Calculated properties

* B11 TiAg (P4/nmm), cobalt-for-silver substitution, 1-in-16 replacement: MACE-MPA-0 (machine-learned potential) substitution energy 0.51 eV
* WMoSn (I4/mmm): r²SCAN+rVV10 density of states within about 0.4 eV of the Fermi level 0.350 states/eV per atom
* SeS (P2_12_12_1), nitrogen-for-sulfur substitution (site 2 of 2), 1-in-16 replacement: vdW-DF-C09 (remark: doubtful: it includes the strain energy of another functional's geometry) substitution energy 2.37 eV
* V4ZnC2S (P-6m2), neutral carbon-on-sulfur antisite defect, calculated in a cell of 32 atoms: PBEsol+DMFT largest lasting moment of a d shell in the paramagnet 0.145 μB, largest instantaneous moment of a d shell 1.813 μB
* titanium vanadium boride Ti2VB2 (P4/mbm): OFR2 density of states within about 0.4 eV of the Fermi level 0.891 states/eV per atom
* Sr2Pd2Zn3 (C2/m), (010) surface, 10.3 Å film: HSE06 theoretical band gap 0.00 eV
* Ta-Fe-In compound TaFe4In (F-43m), neutral vacancy on the indium sublattice, calculated in a cell of 24 atoms: r²SCAN+SOC density of states within about 0.4 eV of the Fermi level 0.794 states/eV per atom, net spin moment of the cell 31.96 μB, largest spin moment on one atom 2.470 μB, largest orbital moment on one atom, in size 0.064 μB
* magnesium cadmium sulfide MgCd5S6 (R3), zinc-for-cadmium substitution (site 3 of 3), 1-in-20 replacement: HSE06 theoretical widest gap near the Fermi level 2.544 eV, theoretical gap between filled and empty levels 2.544 eV
* Y2RuNi3Si4 (P-4m2), Ag substituting for Ni (4-fold site), 1 in 12: r2SCAN lattice constant a 3.965 Å, lattice constant c 9.666 Å, mean distance from the doped site to its 4 nearest neighbours 2.512 Å, change in volume per atom 1.138 %
* NbPt12Al3 (P4/mmm), Cd substituting for Al (site 2 of 2), 1 in 6: r2SCAN lattice constant a 3.933 Å, lattice constant c 15.65 Å, mean distance from the doped site to its 12 nearest neighbours 2.819 Å, change in volume per atom 1.043 %
* SrCa2Zn2 (Cmmm), (100) surface, 8.8 Å film: PBEsol theoretical band gap 0.00 eV
* Fe-Co-Ni compound FeCo5Ni2 (I4/mmm): r2SCAN volume 10.9 Å³/atom
* PtPS(001) slab (P2_13), film 11.6 angstroms in thickness: HSE06 (remark: doubtful: this k-mesh is coarse for a metal) ionization potential 5.66 eV
* lanthanum indium germanide La4InGe (P2_1/m): r2SCAN lattice constant a 6.009 Å, lattice constant b 7.133 Å, lattice constant c 9.062 Å
* V-Cu-Ni compound V2CuNi5 (Cmmm): LDA density of states within about 0.4 eV of the Fermi level 0.805 states/eV per atom
* Mg2PdAl (P63/mmc), (0001) surface, 17.2 Å film: HSE06 work function 3.12 eV
* chalcopyrite ZnSiAs2, tungsten-for-zinc substitution, 1-in-10 replacement: PBEsol theoretical widest gap near the Fermi level 0.467 eV, theoretical gap between filled and empty levels 0.467 eV [lab value: undoped ZnSiAs2 (chalcopyrite, I-42d): band gap 1.7 eV (300 K, direct)]
* Sc-Hf-Pt compound Sc2HfPt9 (P4/mmm), neutral vacancy on the scandium sublattice, calculated in a cell of 24 atoms: r2SCAN density of states within about 0.4 eV of the Fermi level 0.672 states/eV per atom
* yttrium hafnium nitride Y5HfN6 (C2/m), (010)-oriented surface, film 5.1 angstroms in thickness: r2SCAN work function 2.27 eV
* AgGaTeSe (I2_12_12_1): SCAN (remark: doubtful: it includes the strain energy of another functional's geometry) energy of mixing from AgGaTe2 and AgGaSe2 in the P-4m2 structure 7.914 meV/atom
* Mn-Co-Ga compound MnCo5Ga6 (Immm), neutral manganese-on-cobalt antisite defect (site 1 of 3), relative to the pure elements, supercell of 24 atoms: r2SCAN (remark: doubtful) formation energy 0.50 eV
* vanadium oxide VO (P4/nmm), (100)-oriented surface, film 9.8 angstroms in thickness: HISS (remark: doubtful) work function 3.02 eV
* YScCu2O4 (P-3m1), (11-20) surface, 6.7 Å film: PBEsol ionization potential 4.14 eV
* strontium palladium germanide Sr2PdGe2 (C2/m): r2SCAN density of states within about 0.2 eV of the Fermi level 0.509 states/eV per atom